First-principles data

Q: What does r2SCAN+rVV10 give for Cs₂Rb₃AuP₂ (P6₃/mmc, #194)?
A: The ⟨q_Bader⟩(Cs) is 0.65 e, the ⟨q_Bader⟩(Rb) is 0.73 e, the ⟨q_Bader⟩(Au) is -0.72 e and the ⟨q_Bader⟩(P) is -1.37 e.

Q: What does r2SCAN+rVV10 give for RbTlS (Pnma, #62)?
A: The ⟨q_Bader⟩(Rb) is 0.79 e, the ⟨q_Bader⟩(Tl) is 0.35 e and the ⟨q_Bader⟩(S) is -1.14 e.

Q: What does r2SCAN+rVV10 give for C₁₀H₂₂I₂N₁₀NiS₂ (P-1, #2)?
A: The ⟨q_Bader⟩(Ni) is 1.24 e, the ⟨q_Bader⟩(C) is 0.37 e, the ⟨q_Bader⟩(N) is -0.92 e, the ⟨q_Bader⟩(H) is 0.25 e, the ⟨q_Bader⟩(S) is 0.12 e and the ⟨q_Bader⟩(I) is -0.73 e.

Task: estimate the r2SCAN+rVV10 result for ordered Cs₀.₅Li₀.₅CdBr₃ (C2/c, #15).
Answer: ⟨q_Bader⟩(Cs) 0.85 e, ⟨q_Bader⟩(Li) 0.92 e, ⟨q_Bader⟩(Cd) 1.07 e and ⟨q_Bader⟩(Br) -0.65 e

Q: What does r2SCAN+rVV10 give for C₈H₁₀Br₂ (C2/c, #15)?
A: The ⟨q_Bader⟩(C) is -0.01 e, the ⟨q_Bader⟩(H) is 0.04 e and the ⟨q_Bader⟩(Br) is -0.14 e.

Q: What does r2SCAN+rVV10 give for C₉H₂₀Cl₂O₄Ti (P-1, #2)?
A: The ⟨q_Bader⟩(Ti) is 2.25 e, the ⟨q_Bader⟩(H) is 0.06 e, the ⟨q_Bader⟩(C) is 0.26 e, the ⟨q_Bader⟩(O) is -1.15 e and the ⟨q_Bader⟩(Cl) is -0.64 e.

Q: What does r²SCAN give for NiPd₁₄Pt (Amm2, #38)?
A: The ⟨q_Bader⟩(Ni) is 0.49 e, the ⟨q_Bader⟩(Pd) is -0.01 e and the ⟨q_Bader⟩(Pt) is -0.31 e.

Task: estimate the r²SCAN result for PdPt₆Cu (P4/mmm, #123).
Answer: ⟨q_Bader⟩(Pd) 0.18 e, ⟨q_Bader⟩(Pt) -0.11 e and ⟨q_Bader⟩(Cu) 0.50 e

Q: What does r²SCAN give for Fe₂Rh₆B (Fm-3m, #225)?
A: The ⟨q_Bader⟩(Fe) is 0.83 e, the ⟨q_Bader⟩(Rh) is -0.33 e and the ⟨q_Bader⟩(B) is 0.30 e.

Q: What does r²SCAN give for La₂PtSn₄ (Amm2, #38)?
A: The ⟨q_Bader⟩(La) is 1.49 e, the ⟨q_Bader⟩(Pt) is -1.46 e and the ⟨q_Bader⟩(Sn) is -0.38 e.

Q: What does r2SCAN+rVV10 give for Rb₂Pa₂UTe₆ (C2/m, #12)?
A: The ⟨q_Bader⟩(Rb) is 0.79 e, the ⟨q_Bader⟩(Pa) is 1.81 e, the ⟨q_Bader⟩(U) is 1.67 e and the ⟨q_Bader⟩(Te) is -1.15 e.

Q: What does r²SCAN give for Na2CrTi2Se6 (P-1)?
A: The ⟨q_Bader⟩(Na) is 0.86 e, the ⟨q_Bader⟩(Cr) is 1.27 e, the ⟨q_Bader⟩(Ti) is 1.70 e and the ⟨q_Bader⟩(Se) is -1.06 e.